formula  symmetry  case  method  result
calcium-ferrite-type CaGa2O4  No. 62  -  r²SCAN0  theoretical least direct gap 6.66 eV; density 5.75 g/cm³; energy above competing phases 11 meV/atom
intermetallic Y2Co3  No. 64  NSP calculation  r²SCAN+rVV10  density 7.04 g/cm³; cohesive energy 4.66 eV/atom; states at Fermi level 1.263 per eV per atom